DFT results

The magnesium–boron complex (Mg(Ga)–B(Ga)) in GaN (charge 0, C1 symmetry, local vibrational mode: the 2nd highest of 9) was studied in r2SCAN meta-GGA, where its harm. freq. equals 884 cm^-1, its harmonic LVM frequency for ¹⁰B instead of ¹¹B at the defect B site equals 911 cm^-1 and its ν̃_harm (¹⁴N → ¹⁵N at an N 1.53 Å from the defect B) equals 878 cm^-1.
a single Mn adatom on monolayer MoTe₂ was studied in DFT (PBEsol) (remark: the same calculation in r2SCAN+rVV10 missed its lab check on metal adatoms; a closer site of lower spin may have been missed), where its adsorption energy relative to the free atom (negative = bound) equals -1.099 eV.
Within HSE06 ΔSCF on r2SCAN geometries, an O atom (neighbours Zn at 1.93 Å (which has 4 O), Zn at 1.95 Å (4 O), Zn at 2.17 Å (4 O), In at 2.20 Å (5 O); 2.61 Å from the defect) at an O vacancy (charge +2; the missing O was bonded to 1 In and 3 Zn; nearest metals In at 1.9 Å, Zn at 2.2 Å, Zn at 2.6 Å, Zn at 3.0 Å and Zn at 3.3 Å) in amorphous In-Zn oxide (In:Zn = 1:1) (remark: not checked against measurements; a learned potential made the glass; includes a lasting rearrangement of the glass; without the cell's charged background, about 0.2 eV higher per unit of positive charge) is found to have an O 1s chemical shift in binding energy, referenced to the average of all O sites in the defect-free film of 0.17 eV.
A Ga atom (neighbours O at 1.86, 1.96, 1.98 and 2.14 Å; H at 1.62 Å; nearest metal Ga at 3.07 Å; 1.62 Å from the defect) at interstitial H (charge -1; as H on metal; nearest metals Ga at 1.6 Å, Ga at 1.9 Å, Ga at 2.9 Å, Ga at 3.0 Å and Ga at 3.4 Å) in Ga₂O₃ in the amorphous phase was studied in r2SCAN meta-GGA (remark: such values missed their lab check; a learned potential made the glass; usually not the lowest form at this charge; includes a lasting rearrangement of the glass), where its ⁷¹Ga QCC (C_Q) equals -31.3 MHz and its asymmetry parameter of the nuclear quadrupole interaction equals 0.79.
The etch step (*O)3SiF + COF2(g) → (*O)2SiF2 + *OCOF (COF2 breaking the Si-O back bond) on amorphous SiO₂ with an areal fluorine density of 4.1 atoms/nm² (at the Si that starts bonded to F at 1.56, O at 1.61, O at 1.62 and O at 1.64 Å, whose 1.64 Å bond breaks, 1.45 nm² cell) was studied in r2SCAN+rVV10 (remark: one patch of a glass that a learned potential made; one site of one small amorphous model; the surface is metastable, as it has a lower form), where its zero-point energy term ΔZPE in the reaction barrier from the adsorbed state equals -0.03 eV, its ZPE correction to the transition-state energy relative to the separated reactants equals 0.00 eV, its zero-point contribution to the adsorption energy of the reactant equals 0.03 eV and its vibrational zero-point correction to the product energy with respect to the infinitely separated reactants equals 0.03 eV.
An O atom (bonded to 3 In; 3.51 Å from the defect) at an O vacancy (charge +2; the missing O was bonded to 3 In; nearest metals In at 1.8 Å, In at 2.1 Å, In at 2.5 Å, In at 3.3 Å and Ga at 3.3 Å) in amorphous In-Ga-O with In:Ga = 2:1 was studied in LAK on r2SCAN geometries (remark: such values missed their lab check; a learned potential made the glass; includes a lasting rearrangement of the glass), where its ¹⁷O NMR quadrupolar coupling parameter C_Q equals 5.39 MHz.
Within optB88-vdW on rev-vdW-DF2 geometries, an ordered monolayer of the thiol C2H6S (R-SH → RS* + ½ H2, R = ethyl) on clean rhodium (111) surface (5.36 molecules per nm², 1 per cell) (remark: this kind of calculation missed its lab check; such changes were mostly too negative; noisy by about 0.05 eV) is found to have a work-function modification Δϕ due to the coating of -1.82 eV.
Within r2SCAN meta-GGA, N on O's site next to interstitial Zn in wurtzite ZnO (P63mc) (in its lowest form at each charge) (remark: not checked against measurements) is found to have an Ω_rel for q = +1 with EF at the valence-band maximum of 13.7 Å³, a relaxation volume in charge state +1 with the Fermi level at the conduction band minimum of 15.3 Å³, a dΔE_f/dε for (001) in-plane biaxial strain (positive in tension), q = +1, εF = 0 at the VBM of -122 meV/%, a minimum ∂E_form/∂ε over orientations, uniaxial tension along [100] with lateral relaxation, charge state +1, Fermi level at Ev of -55 meV/% and a formation energy change per unit tensile strain under [100] uniaxial stress, highest value over orientations, q = +1, EF at the valence band maximum of -14 meV/%.
a germanium vacancy close to the interface between SiO₂ and Si₀.₇₅Ge₀.₂₅(110) strained to the Si lattice constant (2.6 Å into the Si0.75Ge0.25 from interface 2, at a site bonded to 4 Si) was studied in r2SCAN meta-GGA (remark: one site in one model; one charge is only metastable; the same calculation in HSE06 missed its lab check), where its (-1/-2) charge transition level above the VBM of Si₀.₇₅Ge₀.₂₅ equals 0.74 eV.
Within r2SCAN meta-GGA, a vacant gallium site (Va(Ga)) in GaSb (in its lowest form at each charge) (remark: not checked against measurements) is found to have an Ω_rel for q = -3 with EF at the valence-band maximum of -20.5 Å³, a relaxation volume in charge state -3 with the Fermi level at the conduction band minimum of -88.3 Å³, a dΔE_f/dε for (001) in-plane biaxial strain (positive in tension), q = -3, εF = 0 at the VBM of 79 meV/% and a strain sensitivity of the charged-state formation energy at the VBM, q = -3, uniaxial tensile stress along [110], signed per unit tensile strain of 38 meV/%.
Within r2SCAN+rVV10, wurtzite Zn₀.₆₇Mg₀.₃₃O with 2.08% of the anions replaced by S (stress-free, one quasi-random Zn32Mg16O47S cell, uniform polarization reversal through the layered hexagonal structure) (remark: not checked against measurements) is found to have an energy barrier to polarisation reversal, ΔEb of 61.8 meV per formula unit, an energy of the switched state relative to the initial state, with the dopant sites unchanged of 7.5 meV per formula unit and a Ps along c (ΔP/2) of 81.2 μC cm⁻².
Within HSE06 on r2SCAN geometries, a Ga atom (bonded to 4 O; 3.67 Å from the defect) at an O vacancy (charge 0; the missing O was bonded to 1 In and 2 Ga; nearest metals In at 1.4 Å, Ga at 1.5 Å, Ga at 2.5 Å, In at 3.4 Å and Ga at 3.6 Å) in amorphous In-Ga-O with In:Ga = 1:5 (remark: such values missed their lab check; a learned potential made the glass) is found to have a ⁷¹Ga QCC (C_Q) of -18.3 MHz.
An O atom (bonded to 1 In, 2 Ga and 1 Zn; 2.80 Å from the defect) at an O vacancy (charge 0; the missing O was bonded to 2 In, 1 Ga and 1 Zn; nearest metals Ga at 1.4 Å, In at 2.0 Å, In at 2.2 Å, Zn at 2.6 Å and Ga at 3.2 Å) in amorphous phase of In-Ga-Zn-O with 3:1:1 cation stoichiometry was studied in HSE06 on r2SCAN geometries (remark: such values missed their lab check; a learned potential made the glass; it may ionize in a larger cell), where its ¹⁷O NMR quadrupolar coupling parameter C_Q equals -4.09 MHz.
C-doped BP (F-43m, 3.12% of B sites substituted, 1.3×10²¹ cm⁻³) (periodic array of neutral dopants, at the undoped r2SCAN lattice, no spin-orbit coupling) was studied in r2SCAN meta-GGA (remark: not checked against measurements; the mass is rough, as the band is strongly mixed), where its doped-to-undoped band velocity ratio at the Fermi surface, corrected for supercell band folding equals 0.96.
Within r2SCAN meta-GGA, an In atom (with a share of the trapped electrons; neighbours O at 2.11, 2.16, 2.23 and 2.54 Å; nearest metal In at 2.87 Å; 1.7 Å from the defect) at an O vacancy (charge 0; the missing O was bonded to 3 In; nearest metals In at 1.7 Å, In at 2.1 Å, In at 3.4 Å, In at 3.6 Å and In at 3.8 Å) in amorphous In-Zn-O with In:Zn = 2:1 (remark: such values missed their lab check, which had only other elements; a learned potential made the glass; it may ionize in a larger cell) is found to have a QCC C_Q for In-115 of -231 MHz and an asymmetry parameter of the nuclear quadrupole interaction of 0.39.
Within ωB97M(2) with measured sublimation enthalpies, the reaction Ni(Me-amd)2(g) + 4 (CH3)2NNH2(g) → Ni(s) + 2 C2H2(g) + 12 HCN(g) + 17 H2(g) (Me-amd: N,N'-dimethylacetamidinate) (remark: the same calculation in ωB97M-V missed its lab check) is found to have a ΔHr at 298 K of 17.78 eV.